{"compound": "gas-phase ion-pair formation e⁻ + InF3(py) → InF2(py)⁺ + F⁻ + e⁻", "system": "py: pyridine", "method": "r2SCAN-D4//ωB97X-D3(BJ)", "remark": "not checked against measurements", "thermodynamic energy threshold E_thr at 0 K [eV]": 8.40}
{"compound": "amorphous Ga₂O₃ (a-Ga₂O₃)", "system": "Ga atom (bonded to 4 O; 3.41 Å from the defect) at interstitial H (charge +1; as a hydroxyl; nearest metals Ga at 2.4 Å, Ga at 2.6 Å, Ga at 2.6 Å, Ga at 3.1 Å and Ga at 3.4 Å)", "method": "LAK on r2SCAN geometries", "remark": "such values missed their lab check; a learned potential made the glass; includes a lasting rearrangement of the glass", "⁷¹Ga QCC (C_Q) [MHz]": 24.3}
{"compound": "gas-phase dissociative ionization e⁻ + Mo(iPr)Cl5 → MoCl5 + iPr⁺ + 2 e⁻", "method": "PBE0-D3(BJ)//ωB97X-D3(BJ)", "remark": "not checked against measurements", "thermodynamic energy threshold E_thr at 0 K [eV]": 7.80}
{"compound": "bare TiN(100)", "system": "(2,4-dimethylpentadienyl)(ethylcyclopentadienyl)ruthenium adsorbed on a full inhibitor layer of butylphosphonic acid (bound by BuPO3H2 → PC4H10O3* + ½ H2; 5.6 per nm²), 1.78 nm² cell, gas at 10 Pa", "method": "transition-state theory on rev-vdW-DF2//r2SCAN+rVV10", "remark": "not checked against measurements; its electronic state is in doubt; with estimated vibrations", "log10 of the equilibrium fractional coverage by the intact molecule at 250 °C, ignoring reactions": -12.0}
{"compound": "bare cobalt(0001)", "system": "reaction MoO2Cl2 → MoOCl2* + O* at a full inhibitor layer of (dimethylamino)trimethylsilane (bound by SiMe3(NMe2) → SiC5H14N* + ½ H2; 2.0 per nm²), 1.47 nm² cell, gas at 10 Pa", "method": "transition-state theory on r2SCAN+rVV10", "remark": "not checked against measurements; its electronic state is in doubt; with estimated vibrations", "log10 of the pre-exponential factor for the reaction from the adsorbed state in s⁻¹ at 400 °C": 13.2, "log10 of the surface reaction rate constant relative to the adsorbed state, k in s⁻¹, T = 400 °C": 5.9}
{"compound": "bridged organosilica glass (SiCOH) with 25% CH₂ and 75% O bridges (simulated as Si₃₂C₁₆O₄₈H₃₂)", "system": "one N2 molecule, at one cell's bottleneck, in a ring of 12 Si, 3 C and 9 O atoms, centred 1.72 Å from the nearest atom of the undisturbed glass, closest contact N to H 2.23 Å", "method": "PBE0-D3(BJ) on r2SCAN+rVV10 geometries", "remark": "not checked against measurements; the glass is a bond-switching model", "activation energy for permeation, from the gas phase to the top of the easiest path through the glass [eV]": 0.24, "E_a for diffusion (highest transition state on the easiest route through the glass vs. the most stable site) [eV]": 0.51}
{"compound": "isolated system of one neutral sulfur atom and one neutral bromine atom", "system": "lowest electronic state found", "method": "scalar-relativistic r2SCAN", "HOMO eigenvalue at an interatomic distance of 1.8 Å [eV]": -5.13, "HOMO eigenvalue at an interatomic distance of 2 Å [eV]": -5.64}
{"compound": "hydroxylated monoclinic HfO2(-111), with 2.3 terminal OH and 2.3 bridging OH per nm²", "system": "reaction O-H* + SiH3(NSi2H6) → O-SiH3* + disilazane (first ligand exchange), 1.31 nm² cell", "method": "ωB97M-V//r2SCAN+rVV10", "remark": "not checked against measurements", "reaction energy from separated reactants to separated products, best site found [eV]": -0.75}
{"compound": "monoclinic Hf₀.₅Zr₀.₅O₂, space group P21/c, doped with barium (3.12% of cation sites) and containing 1.56% compensating oxygen vacancies", "system": "clamped to the polar phase's (001) plane at -2% biaxial strain, in its own lowest orientation, one quasi-random Zr16Hf15BaO63 cell", "method": "LDA", "remark": "not checked against measurements", "mean strain-clamped static permittivity, electronic plus ionic": 17.9, "static permittivity normal to the film at fixed strain, with its long axis along the film's normal and its twofold axis in the film's plane": 15.5, "mean high-frequency relative permittivity": 5.18, "lowest principal low-frequency permittivity at constant strain, electronic plus ionic": 15.2, "intermediate principal value of the clamped static dielectric tensor": 18.9, "largest eigenvalue of the static dielectric tensor at fixed strain": 19.7}
{"compound": "isolated system of one neutral sulfur atom and one neutral argon atom", "system": "lowest electronic state found, spin-unrestricted", "method": "scalar-relativistic LDA", "remark": "unlike r2SCAN's", "2M_S at R = 0.15 Å": 0.00, "2M_S at R = 0.2 Å": 0.00, "2M_S at R = 0.25 Å": 0.00}
{"compound": "bare MgO(100)", "system": "reaction Mg(CH3COO)* + CH3COOH(g) → Mg(CH3COO)2* + H* (on O) at a top Mg atom (originally bonded to 5 O), 1.41 nm² cell", "method": "RPBE//r2SCAN+rVV10", "remark": "not checked against measurements; a state may be metastable", "ΔE_uptake of the ligand [eV]": -0.08}
{"compound": "corundum (Al₂O₃)", "system": "vacancy–silicon defect pair (v_O–Si_Al), charge -2, spin 1/2, about C1 symmetry, nucleus: O with 3 Al at 1.78 to 1.85 Å, 2.37 Å from the atom with the most spin", "method": "r2SCAN on HSE06 geometries", "remark": "in a test radical the isotropic part was over 25% off the all-electron value", "isotropic ¹⁷O hyperfine constant A_iso [MHz]": -86.9, "¹⁷O anisotropic hfi parameter (A∥ − a)/2 [MHz]": -11.0}